Computed values

We ran PET-OMat-S (machine-learned potential) on SnNbO₄ (space group Cmmm) (remark: without LO-TO splitting) and found that its highest optical phonon frequency at Γ is 615 cm^-1.
When HfZr2PtS8 (space group P2/m) is calculated with r2SCAN+D3(BJ), the mean atomic volume is 21.4 Å³/atom.